Computed values

Q: What does PET-OMAD-S (machine-learned potential) give for SnSiGeC in R3m (remark: doubtful: the cell and its end members may not have kept one structure)?
A: The energy of mixing ΔE_mix (reference states: SnSiGe₂ and SnSiC₂, both in space group R3m) is 105.5 meV atom⁻¹.